Calculated properties

Ga on Hf's site near the interface of amorphous HfO2 on amorphous InGaZnO4, 1.7 Å into the amorphous HfO2 from interface 2, at a site bonded to 6 O by TASK (remark: one site in one model; involves a charge at which the stack's own anions bond to each other; the same calculation in HSE06 missed its lab check) => effective correlation energy U (negative for negative-U behavior), charge state 0 -0.30 eV
AlN(0001), with OH on three in four of the top Al atoms and H2O on the rest, after adsorbing 2.0 HCl per nm², removal of one surface atom as NH3(g), 1.00 nm² cell by rev-vdW-DF2//r²SCAN+rVV10 (remark: not checked against measurements; a rebuilt layer, which a real surface needn't reach; an upper bound; the polar slab has an unscreened field; the starting surface has a lower form) => ΔE_removal at the most favorable site found, with any ligands drawn from the surface 2.87 eV
gas-phase dissociative ionization e⁻ + VH(OEt)3 → V(OEt)3⁺ + H + 2 e⁻ by B2GP-PLYP-D3(BJ)//ωB97X-D3(BJ) (remark: not checked against measurements) => thermochemical threshold Eth(0 K) 8.31 eV
elementary step CH3CH2OH* → CH3CHOH* + H* on PF3-covered Mo(110) with 3.6 preadsorbed PF3 per nm², surface cell area 1.12 nm² by r²SCAN+rVV10//rev-vdW-DF2 (remark: not checked against measurements) => ΔEr (each adsorbed species calculated separately) -0.61 eV
t-hafnium oxide, Y on the Hf site by DD-RSH-CAM (remark: this method missed its lab check) => highest thermodynamically stable charge state 1 e, minimum stable charge state -1 e
niobium nitride (NbN) (P-6m2), Ta in an interstitial position by r2SCAN (remark: not checked against measurements; the whole cell distorts, so it may depend on the cell's size; it pushes an atom of Nb off its site) => E_sol(Ta) vs. bulk Ta 11.34 eV
tetragonal strontium titanate (I4/mcm), Cd on the Ti site, charge -1, spin 1/2, about C1 symmetry, nucleus: O with 1 Ti at 1.91 Å, 1 Cd at 2.22 Å and 2 Sr at 2.45 to 2.51 Å, 2.24 Å from the atom with the most spin by DD-PBE0 on HSE06 geometries (remark: this charge is never the stable one; some of the distortion may be the host's own) => isotropic hyperfine parameter a for ¹⁷O -36.6 MHz, A_dip(¹⁷O) (A∥ = A_iso + 2A_dip) -66.3 MHz, ¹⁷O quadrupolar coupling constant CQ -8.38 MHz, integrated spin magnetization in the atom's Voronoi volume 0.411 electrons
freestanding (100)-oriented HfO2 thin film 6 cation layers thick, cut from the ferroelectric orthorhombic Pca2_1 phase, 1×2 surface cell, polar axis c, bare, 1 La and 1 F replacing Hf and O respectively per 51 Å² cell, dopants in the outermost cation layer by one-shot HSE06 on r²SCAN+rVV10 orbitals and geometries (remark: not checked against measurements; the doped film is only metastable; the k-mesh can miss a band edge) => ionization energy of the surface near the dopants 7.43 eV, ionization energy at the surface far from the dopants 8.44 eV, electron affinity χ on the dopant side 1.88 eV, EEA at the face opposite the dopant side 2.90 eV, calculated bandgap energy (counting any surface states) 5.55 eV
amorphous SiO2 with 4.1 OH per nm², reaction O-H* + O-Ni(acac)* → (O)2Ni* + Hacac (later ligand exchange; following O-H* + Ni(acac)2 → O-Ni(acac)* + Hacac; the grafted Ni is bonded to one O, one OH and one Si of the surface), 1.45 nm² cell by r²SCAN+rVV10 (remark: a second program differs on some of this step's energies; a structure isn't fully relaxed; its electronic state is in doubt; one patch of a glass that a learned potential made) => ΔZPE of reaction (to separated products) -0.04 eV
ordered Hf0.5Zr0.5O2 (Pc), Ti on the Hf site next to Mg on the Hf site, polar orthorhombic phase, Hf and Zr in alternate (001) planes, charge -2, atom: Mg with 7 O at 2.05 to 2.52 Å, part of the defect by r²SCAN ΔSCF (remark: such values missed their lab check, which had only other elements; the frozen core may make Mg's shifts 10 to 20% too large) => ΔEB(Mg 2p) relative to Mg_Hf (q = -2) 0.10 eV, initial-state component of the Mg 2p XPS chemical shift, referenced to magnesium substituting for hafnium in the -2 charge state 0.11 eV, final-state component of the Mg 2p CLS (vs. Mg_Hf with q = -2) -0.01 eV
H2O2 on the bare GaN(10-10) surface, non-dissociative adsorption, θ = 1.01 nm⁻² by RPBE-D3//r²SCAN+rVV10 (remark: not checked against measurements; at best metastable, as a reacted form is lower in r2SCAN+rVV10) => energy of adsorption, negative when adsorption is favorable -1.13 eV
O* on Ru(0001) precovered with 1.3 hfac/nm², 1.59 nm² cell, hfac: hexafluoroacetylacetonate by r²SCAN+rVV10//rev-vdW-DF2 (remark: the same calculation in rev-vdW-DF2 missed its lab check on clean surfaces) => formation energy relative to H2O(g) and H2(g) -0.77 eV
additional O atom in a-TiSi, mean over configurations, site fraction ½ on the most stable site, ideal triplet O2 gas reservoir by r2SCAN (remark: not checked against measurements; a site's energy may be too low, if the glass itself settled; a most stable site has a host atom moved to another place, and a lower one may have been missed; a learned potential made the glass) => log₁₀(P_gas/1 bar) at T = 25 °C -127.9, log₁₀(P_gas/1 bar) at T = 100 °C -100.3, log₁₀(P_gas/1 bar) at T = 400 °C -51.5
rhodium aluminide (RhAl) (Pm-3m), Pt on the Rh site by RPBE on r²SCAN geometries (remark: not checked against measurements) => dissolution energy of Pt with elemental bulk Pt and Rh as reference states 0.50 eV
dissociation of adsorbed CH3CH(CH3)NH into adsorbed CH3CH(CH3)N and H on Ni/Si-terminated NiSi(010) (b < a < c setting) by optB88-vdW//rev-vdW-DF2 (remark: the same calculation in rev-vdW-DF2 missed its lab check) => energy barrier for the surface reaction from the adsorbed initial state 1.07 eV
polar o-ZrO2 co-doped with cation-site Al (3.12%) and anion-site Cl (1.56%), mechanically free, single Zr31AlO63Cl SQS, monodomain, long axis as 1, polarization as 3, sign of P taken from the fluorite reference by PBEsol (remark: not checked against measurements) => stiffness matrix element C44 80 GPa, stiffness matrix element C55 73 GPa, stiffness matrix element C66 110 GPa